## F-43m BeTe(110) on I-4 ZnAl2Te4(100)
r2SCAN+rVV10 with HSE06 band edges results
valence band lineup (BeTe measured from ZnAl2Te4): 0.55 eV
conduction band lineup (BeTe measured from ZnAl2Te4): 0.73 eV

## P4/nmm PrSF(001) on Cmme Pb2OClF(010)
r2SCAN+rVV10 with HSE06 band edges results
remark: 4f levels left out
valence band lineup (PrSF measured from Pb2OClF): 0.51 eV
conduction band lineup (PrSF measured from Pb2OClF): -0.75 eV

## Nb(110) on WSi-ended W5Si3(110) (W5Si3 structure)
r2SCAN+rVV10 results
interlayer distance at the interface: 1.97 Å

## Cmcm CaSO4(100) grown on I4/mmm Ba2ZnN2(101)
r2SCAN+rVV10 results
work of interfacial separation: 0.49 J m-2
d_min (film–substrate): 2.28 Å
interfacial dipole shift: 1.68 eV

## RuO2/InP(001) contact
r2SCAN with HSE06 band edges results
remark: this method failed a lab check: a barrier's change between two contacts on one III–V crystal; this method failed a lab check: a barrier's change between two nitrides or other such compounds on Si or Ge
electron injection barrier: -0.05 eV
hole injection barrier: 1.38 eV

## interface of β-(Al0.25Ga0.75)2O3 with β-Al0.75In0.25GaO3, coherently strained to (−201)-oriented β-Al0.75In0.25GaO3
a dielectric-dependent hybrid + SOC results
remark: this method failed a lab check: barrier for holes
valence band lineup (β-(Al0.25Ga0.75)2O3 measured from β-Al0.75In0.25GaO3): -0.072 eV

## a-Nb0.9Hf0.1O2.45 in contact with 4H-SiC
dielectric-dependent PBE0 results
remark: a learned potential made the glass
theoretical insulator band gap: 5.353 eV

## I4_122 CdAs2(100)/Pmn2_1 Ag3PSe4(010) interface
r2SCAN+rVV10 with HSE06 band edges results
valence band lineup (CdAs2 measured from Ag3PSe4): 1.03 eV
conduction band lineup (CdAs2 measured from Ag3PSe4): 0.61 eV